Q: What does DFT-HSE06 give for cubic Mg3Cd5Si4 (space group P-43m) (remark: doubtful: it includes the strain energy of another functional's geometry)?
A: The heat of formation is 0.05 eV atom⁻¹.